First-principles data

monoclinic zirconium(IV) oxide (P2₁/c), zirconium-site yttrium (Y_Zr), charge +1, spin 1, about C1 symmetry, nucleus: Zr with 7 O at 2.09 to 2.17 Å, 2.17 Å from the atom with the most spin | DD-PBE0 on HSE06 geometries (remark: a lower, rearranged state exists; the sign means little, as η is near 1) | quadrupole interaction constant eQV_zz/h for zirconium-91: 22.0 MHz
reconstruction of clean monoclinic HfO₂(001) in which 2 Br were then put in place of O at 0.9 per nm², recoil ejection of Br from the surface, kick along the outward normal to the Br atom, which has 3 Br-Hf bonds to the surface and lies 0.69 Å below the highest atom, 1.06 nm² cell at 0 K, one trajectory after a recoil of 6.328 eV | r2SCAN molecular dynamics | normal component of the Br kinetic energy after 136.81 fs: 1.13 eV